Computed values

crystal & theory & remark & ΔE_rxn (species adsorbed separately) [eV] \\
\hline
reaction CH3NC(CH3)NCH* + O* → CH3NC(CH3)NC* + OH* on the Ru(0001) surface & RPBE//rev-vdW-DF2 & not checked against measurements & 0.43 \\